When NaSi<sub>6</sub> [Cmcm] is calculated with HSE03, the electronic DOS in a window of about ±0.4 eV centered on the Fermi energy is 0.214 states/eV per atom. When Fe substituting for Ga in Ga2S2Te [I41md] (1 in 16) is calculated with HSE06 hybrid DFT, the calculated widest gap in the density of states around E<sub>F</sub> is 1.797 eV, the calculated occupied-unoccupied gap is 1.797 eV, the net spin magnetization integrated over the cell is 5 μ_B and the maximum local spin moment is 3.847 μ_B. When a (11-20)-oriented MgS<sub>2</sub> surface [R-3m] (5.9 Å thick) is calculated with r²SCAN+D4 (remark: doubtful: it includes the strain energy of another functional's geometry), the surface energy γ is 0.80 J/m2. When neutral antisite Sb on the S sublattice (2-fold site) in a sheet of Sb<sub>2</sub>S<sub>3</sub> (30-atom simulation cell) is calculated with DFT (PBEsol), the net spin magnetization integrated over the cell is 1 μ_B and the maximum local spin moment is 0.194 μ_B. We ran TM on a (001)-oriented TiCoGa<sub>2</sub> surface [Cmcm] (6.2 Å thick) (remark: doubtful: it includes the strain energy of another functional's geometry) and found that its surface energy γ is 2.29 J/m2. When a Ti dopant on an Y site in Ba<sub>2</sub>CaYTe<sub>4</sub> [P2/m] (1 out of 4) is calculated with r²SCAN+rVV10 (remark: doubtful: it includes the strain energy of another functional's geometry), the energy of substitution is 2.20 eV. We ran DFT (PBEsol) on Ir substituting for Pt in PtPd3P [C2/m] (1 in 6) and found that its energy of substitution is 0.66 eV. We ran TASK on Cu<sub>4</sub>Sn<sub>3</sub>SiP<sub>8</sub> [C2] and found that its electronic DOS in a window of about ±0.4 eV centered on the Fermi energy is 0.429 states/eV per atom. When a (100)-oriented Zr<sub>6</sub>PtPd surface [I4/mmm] (9.3 Å thick) is calculated with HSE12s, the vacuum work function is 3.81 eV. We ran BEEF-vdW on a (110)-oriented Sc<sub>5</sub>SnBi<sub>4</sub> surface [I4/m] (6.6 Å thick) and found that its vacuum work function is 4.51 eV. When a (100)-oriented BaAl<sub>2</sub>Ge<sub>2</sub> surface [I4/mmm] (8.5 Å thick) is calculated with vdW-DF-cx (remark: doubtful), the electronic DOS in a window of about ±0.2 eV centered on the Fermi energy is 0.472 states/eV per atom. We ran GAM on a (11-20)-oriented KLiRhF<sub>6</sub> surface [P312] (7.8 Å thick) and found that its vacuum work function is 7.00 eV. When a (001)-oriented Sc<sub>5</sub>Ga<sub>2</sub>N<sub>7</sub> surface [C2/m] (13.7 Å thick) is calculated with DFT (PBEsol), the surface energy γ is 2.03 J/m2. When a Te dopant on a S site (site 3 of 3) in Cd<sub>5</sub>ZnS<sub>5</sub>Se [R3] (1 out of 10) is calculated with r2SCAN meta-GGA, the calculated widest gap in the density of states around E<sub>F</sub> is 1.242 eV and the calculated occupied-unoccupied gap is 1.242 eV. We ran PBE0 on a neutral vacancy on the P sublattice (site 3 of 4) in In<sub>5</sub>AlP<sub>6</sub> [Pmm2] (24-atom simulation cell) (remark: doubtful) and found that its net spin magnetization integrated over the cell is 0.499 μ_B and its maximum local spin moment is 0.060 μ_B. When the (110) surface of Nb2CrRu [P4/mmm] (4.4 Å film) is calculated with DFT (PBEsol), the surface energy γ is 2.69 J/m2.